formula  space group  case  method  remark  result
tetragonal HfGaAl  P4/nmm, no. 129  substitutional Si impurity at the Ga site (SiGa), 1 in 8  DFT (r2SCAN)  -  a-axis length 3.847 angstrom; unit-cell parameter c 6.991 angstrom; avg. dopant–NN distance (9 neighbors) 2.712 angstrom; per-atom volume change ΔV/V$_0$ -0.457 %
Pd2Ge  P31m  As substituting for Pd (11-fold site), 1 in 18  DFT (r2SCAN)  -  a-axis length 6.770 angstrom; unit-cell parameter c 3.468 angstrom; avg. dopant–NN distance (11 neighbors) 2.855 angstrom; per-atom volume change ΔV/V$_0$ 1.572 %
tetragonal YMnCrSi$_2$  I-4m2, no. 119  substitutional Lu impurity at the Y site (LuY), 1 in 5  DFT-PBEsol  -  a-axis length 3.853 angstrom; unit-cell parameter c 10.36 angstrom; avg. dopant–NN distance (16 neighbors) 3.097 angstrom; per-atom volume change ΔV/V$_0$ -0.805 %
monoclinic V$_2$MnBr$_6$  C2/m, no. 12  -  r2SCAN+rVV10  not the ground state  a-axis length 14.00 angstrom; length of lattice vector b 3.812 angstrom; unit-cell parameter c 9.036 angstrom; mass per unit volume 4.538 g cm⁻³; ⟨d$_{NN}$⟩ 2.643 angstrom; conventional-cell β 105.0 °
rhombohedral Sc$_2$Rh$_4$ZnSn  R-3m, no. 166  substitutional Li impurity at the Zn site (LiZn), 1 in 4  DFT (r2SCAN)  -  a-axis length 4.445 angstrom; unit-cell parameter c 21.80 angstrom; avg. dopant–NN distance (8 neighbors) 2.722 angstrom; per-atom volume change ΔV/V$_0$ 0.019 %
trigonal TaNb$_4$VC$_3$  P3m1, no. 156  substitutional N impurity at the C site (N$_{C}$) (next to 3 Nb and 3 V), 1 in 12  DFT (r2SCAN)  -  a-axis length 3.097 angstrom; unit-cell parameter c 14.64 angstrom; avg. dopant–NN distance (6 neighbors) 2.122 angstrom; per-atom volume change ΔV/V$_0$ -0.260 %
trigonal Sn$_6$Ge$_5$Si  P3m1, no. 156  -  DFT (r2SCAN)  -  a-axis length 4.304 angstrom; unit-cell parameter c 21.44 angstrom
tetragonal Sr$_8$AuAs$_5$  I-4, no. 82  substitutional Ca impurity at the Sr site (CaSr) (site 2 of 2), 1 in 16  DFT (r2SCAN)  -  a-axis length 9.491 angstrom; unit-cell parameter c 9.405 angstrom; avg. dopant–NN distance (10 neighbors) 3.405 angstrom; per-atom volume change ΔV/V$_0$ -0.963 %
cubic BaW$_4$O$_{12}$  Im-3m, no. 229  substitutional Ti impurity at the W site (TiW), 1 in 8  DFT (r2SCAN)  -  a-axis length 7.723 angstrom; avg. dopant–NN distance (6 neighbors) 1.980 angstrom; per-atom volume change ΔV/V$_0$ 0.022 %
tetragonal CaAg$_2$O$_4$  I4$_1$/a, no. 88  -  hybrid DFT (HSE06)  -  a-axis length 5.964 angstrom; unit-cell parameter c 9.996 angstrom
triclinic TiSn$_4$S$_9$Se  P1, no. 1  -  rVV10  -  a-axis length 3.704 angstrom; length of lattice vector b 6.920 angstrom; unit-cell parameter c 14.21 angstrom
hexagonal MoAl$_5$  P6$_3$22, no. 182  substitutional Mg impurity at the Al site (MgAl) (site 3 of 3), 1 in 40  DFT (r2SCAN)  -  a-axis length 4.878 angstrom; unit-cell parameter c 8.863 angstrom; avg. dopant–NN distance (12 neighbors) 2.802 angstrom; per-atom volume change ΔV/V$_0$ 0.520 %
monoclinic Ga$_2$Al$_3$P$_5$  Cm, no. 8  substitutional Si impurity at the P site (SiP) (site 5 of 5), 1 in 15  DFT (r2SCAN)  -  a-axis length 6.705 angstrom; length of lattice vector b 3.872 angstrom; unit-cell parameter c 16.00 angstrom; avg. dopant–NN distance (4 neighbors) 2.406 angstrom; per-atom volume change ΔV/V$_0$ 0.823 %
hexagonal TiIrP  P-62m, no. 189  -  DFT (r2SCAN)  -  a-axis length 6.226 angstrom; unit-cell parameter c 3.748 angstrom; mass per unit volume 10.73 g cm⁻³; ⟨d$_{NN}$⟩ 2.422 angstrom; minimum interatomic distance 2.334 angstrom
Mg3Zn5O8  Fmm2  Au substituting for Mg (site 2 of 2), 1 in 6  r2SCAN+D3(BJ)  -  a-axis length 6.964 angstrom; length of lattice vector b 8.613 angstrom; unit-cell parameter c 12.09 angstrom; avg. dopant–NN distance (5 neighbors) 2.227 angstrom; per-atom volume change ΔV/V$_0$ 2.458 %
orthorhombic Si$_2$CN$_4$  Aea2, no. 41  substitutional Ir impurity at the Si site (IrSi), 12.5% Ir  hybrid DFT (HSE06)  -  a-axis length 5.580 angstrom; length of lattice vector b 13.70 angstrom; unit-cell parameter c 4.876 angstrom; avg. dopant–NN distance (4 neighbors) 1.968 angstrom; per-atom volume change ΔV/V$_0$ -0.149 %